K2PdCl4 (P4/mmm): calculated and measured properties

Lattice constant c
- calculated, PBEsol: 4.093 Å
- calculated, r2SCAN: 4.08 Å
- expt.: 4.108 Å (tetragonal)